Simulation summary

Q: What does r2SCAN+rVV10 give for a surface Ta atom (bonded to 10 Ta, and to O and C of the adsorbate; 0.1 Å above the adsorbate-free surface's top heavy atom) beside intact adsorbed acetylacetone (enol) on pristine tantalum (110) substrate (coverage 0.81 × 10¹⁴ cm⁻²)?
A: The smallest bonded Ta–Ta distance is 2.82 Å, the d_max(Ta–Ta) is 3.37 Å, the Ta–O(ads) bond length is 2.26 Å and the Ta–C(ads) bond length is 2.30 Å.